Calculated properties

Nb2Ge [I4/mcm, no. 140] / DFT-r2SCAN / plasma energy (a) 3.0 eV / plasma energy (c) 3.9 eV
SmPd2Ge2 [I4/mmm, no. 139] / DFT-r2SCAN / plasma energy 5.5 eV / root mean square Fermi speed 0.70 ×10⁶ m/s / states of both spins at Fermi level 0.44 per eV per atom / electron phonon coupling lambda 0.51 / transport electron phonon coupling 0.53 / phonon energy below which half of the transport coupling lies 10 meV
Pd5ZnSe [P4/mmm, no. 123] / DFT-r2SCAN / plasma energy 3.0 eV / root mean square Fermi speed 0.48 ×10⁶ m/s / coupling weighted logarithmic mean phonon energy 10 meV / coupling weighted root mean square phonon energy 13 meV / lambda times mean square phonon energy 34 meV² / phonon energy below which half of lambda lies 9.4 meV
fluorite-type PtGa2 [Fm-3m] / PBEsol+SOC / plasma energy 7.9 eV / root mean square Fermi speed 1.04 ×10⁶ m/s / states of both spins at Fermi level 0.38 per eV per atom / electron phonon coupling lambda 0.65 / transport electron phonon coupling 0.64 / phonon energy below which half of the transport coupling lies 7.5 meV
ScZnAl2 [P4/mmm, no. 123] / DFT-r2SCAN / plasma energy 5.6 eV / root mean square Fermi speed 0.84 ×10⁶ m/s / coupling weighted logarithmic mean phonon energy 23 meV / coupling weighted root mean square phonon energy 27 meV / lambda times mean square phonon energy 140 meV² / phonon energy below which half of lambda lies 24 meV
Ba2TaO4 [I4/mmm, no. 139] / PBEsol+SOC / plasma energy (a) 3.6 eV / plasma energy (c) 2.4 eV
C14 Laves phase ZrTc2 / DFT-r2SCAN / plasma energy 4.0 eV / root mean square Fermi speed 0.34 ×10⁶ m/s / states of both spins at Fermi level 0.86 per eV per atom / electron phonon coupling lambda 1.19 / transport electron phonon coupling 1.21 / phonon energy below which half of the transport coupling lies 15 meV
Nb6RuIn [Pm-3, no. 200] / DFT-r2SCAN / plasma energy 3.5 eV / root mean square Fermi speed 0.33 ×10⁶ m/s / coupling weighted logarithmic mean phonon energy 18 meV / coupling weighted root mean square phonon energy 20 meV / lambda times mean square phonon energy 250 meV² / phonon energy below which half of lambda lies 17 meV
LaNi2As2 [P4/nmm] / DFT-r2SCAN / plasma energy (a) 4.0 eV / plasma energy (c) 2.8 eV
V4AuGaC2 [P-6m2, no. 187] / DFT-r2SCAN / plasma energy 3.3 eV / root mean square Fermi speed 0.34 ×10⁶ m/s / coupling weighted logarithmic mean phonon energy 28 meV / coupling weighted root mean square phonon energy 39 meV / lambda times mean square phonon energy 400 meV² / phonon energy below which half of lambda lies 31 meV
Y3Ni4B4C3 [I4/mmm, no. 139] / DFT-r2SCAN / plasma energy 3.2 eV / root mean square Fermi speed 0.37 ×10⁶ m/s / states of both spins at Fermi level 0.32 per eV per atom / electron phonon coupling lambda 0.32 / transport electron phonon coupling 0.40 / phonon energy below which half of the transport coupling lies 27 meV
TbCoSi2 [Cmcm] / DFT-r2SCAN / plasma energy 4.7 eV / root mean square Fermi speed 0.57 ×10⁶ m/s / coupling weighted logarithmic mean phonon energy 18 meV / coupling weighted root mean square phonon energy 24 meV / lambda times mean square phonon energy 280 meV² / phonon energy below which half of lambda lies 16 meV
YMgPd [P-62m, no. 189] / DFT-r2SCAN / plasma energy 3.3 eV / root mean square Fermi speed 0.31 ×10⁶ m/s / coupling weighted logarithmic mean phonon energy 11 meV / coupling weighted root mean square phonon energy 14 meV / lambda times mean square phonon energy 130 meV² / phonon energy below which half of lambda lies 12 meV
Ti8CN7 [Fm-3m, no. 225] / DFT-r2SCAN / plasma energy 6.0 eV / root mean square Fermi speed 0.59 ×10⁶ m/s / coupling weighted logarithmic mean phonon energy 36 meV / coupling weighted root mean square phonon energy 44 meV / lambda times mean square phonon energy 1200 meV² / phonon energy below which half of lambda lies 33 meV
YNi3Ga2 [P6/mmm] / DFT-r2SCAN / plasma energy (a) 2.1 eV / plasma energy (c) 6.3 eV
Sc8Te [P-62m, no. 189] / PBEsol+SOC / plasma energy 2.3 eV / root mean square Fermi speed 0.21 ×10⁶ m/s / coupling weighted logarithmic mean phonon energy 16 meV / coupling weighted root mean square phonon energy 18 meV / lambda times mean square phonon energy 110 meV² / phonon energy below which half of lambda lies 16 meV
LiO2 [Immm] / DFT-r2SCAN / plasma energy (a) 2.7 eV / plasma energy (b) 4.8 eV / plasma energy (c) 2.2 eV
LaTe2 [Pma2, no. 28] / PBEsol+SOC / plasma energy (a) 5.5 eV / plasma energy (c) 0.72 eV
KC8 [Fddd] / DFT-r2SCAN / plasma energy (a) 5.0 eV / plasma energy (b) 5.1 eV / plasma energy (c) 0.94 eV; vs lab value: plasma energy 4.6 eV (in the basal plane, effective value, stage-1 graphite intercalation compound, E perpendicular to c, optical reflectance), plasma energy 2 eV (single crystal, along c, approximate, effective Drude value, E parallel to c, polarized optical reflectance)
CrB-type NdPt / DFT-r2SCAN / plasma energy 5.3 eV / root mean square Fermi speed 0.64 ×10⁶ m/s / coupling weighted logarithmic mean phonon energy 9.2 meV / coupling weighted root mean square phonon energy 11 meV / lambda times mean square phonon energy 40 meV² / phonon energy below which half of lambda lies 9.8 meV
NiPdGe [P4/nmm] / DFT-r2SCAN / plasma energy (a) 3.5 eV / plasma energy (c) 3.3 eV
Zr2Pd3Cu [P4mm, no. 99] / DFT-r2SCAN / plasma energy 4.0 eV / root mean square Fermi speed 0.59 ×10⁶ m/s / coupling weighted logarithmic mean phonon energy 13 meV / coupling weighted root mean square phonon energy 16 meV / lambda times mean square phonon energy 41 meV² / phonon energy below which half of lambda lies 13 meV
Ti2C [Fd-3m] / DFT-r2SCAN / plasma energy 2.7 eV / root mean square Fermi speed 0.31 ×10⁶ m/s / states of both spins at Fermi level 0.39 per eV per atom / electron phonon coupling lambda 0.18 / transport electron phonon coupling 0.22 / phonon energy below which half of the transport coupling lies 32 meV
WMo3 [R-3m, no. 166] / PBEsol+SOC / plasma energy 8.1 eV / root mean square Fermi speed 0.85 ×10⁶ m/s / states of both spins at Fermi level 0.54 per eV per atom / electron phonon coupling lambda 0.38 / transport electron phonon coupling 0.35 / phonon energy below which half of the transport coupling lies 23 meV